B2BaO6Zn2 (P2_12_12_1), (011)-oriented surface, outermost layer Zn, subsurface BO4 by DFT (r2SCAN) => Zn surface-atom displacement along the outward normal, referenced to the slab center -0.66 Å
AsS2 (P21), (10-1) surface, ending in S over S and As2S2 by r2SCAN+rVV10 => S surface-atom displacement along the outward normal, referenced to the slab center -0.02 Å
Gd3RuO7 (Cmcm), (001) surface, ending in half a plane of O over half a plane of GdRu, half a plane of O and Gd2O3 by DFT (r2SCAN) => O surface-atom displacement along the outward normal, referenced to the slab center -0.12 Å
NiCo2S4 (Fd-3m), (110) surface, ending in half a plane of S over half a plane of Co, half a plane of S and NiCoS2 by DFT (r2SCAN) => S surface-atom displacement along the outward normal, referenced to the slab center -0.10 Å
Y2Sc3Rh2 (C2/m), (001) surface, ending in half a plane of Sc over Y by DFT (r2SCAN) => Sc surface-atom displacement along the outward normal, referenced to the slab center -0.22 Å
F3OW (P2_12_12_1), (001)-oriented surface, outermost layer a half layer of F, subsurface W, OF, OF, W, 4 F and W by r2SCAN+U => F surface-atom displacement along the outward normal, referenced to the slab center 0.14 Å
BaSi (Cmcm), (010)-oriented surface, outermost layer Ba, subsurface Si by DFT (r2SCAN) => Ba surface-atom displacement along the outward normal, referenced to the slab center -0.02 Å
Ba2Bi2O2S3 (C2/m), (010)-oriented surface, outermost layer S (out of Ba2Bi2O2S3), subsurface Ba2Bi2O2S2 (out of Ba2Bi2O2S3) and Ba2Bi2O2S3 by r2SCAN+rVV10 => S surface-atom displacement along the outward normal, referenced to the slab center -0.47 Å
TbZn3 (Pnma), (001)-oriented surface, outermost layer Tb, subsurface Zn by DFT (r2SCAN) => Tb surface-atom displacement along the outward normal, referenced to the slab center -0.06 Å
AlBiIrO6 (P-31c), (0001)-oriented surface, outermost layer a half layer of Bi, subsurface 3 O by DFT (r2SCAN) => Bi surface-atom displacement along the outward normal, referenced to the slab center -0.37 Å
ZnVSF5 (P-1), (100) surface, ending in half a plane of F over half a plane of F, half a plane of V, half a plane of F, F, half a plane of F and S by DFT (r2SCAN) => F surface-atom displacement along the outward normal, referenced to the slab center -0.15 Å
GeSU (P4/nmm), (001)-oriented surface, outermost layer S, subsurface U by DFT (r2SCAN) => S surface-atom displacement along the outward normal, referenced to the slab center 0.04 Å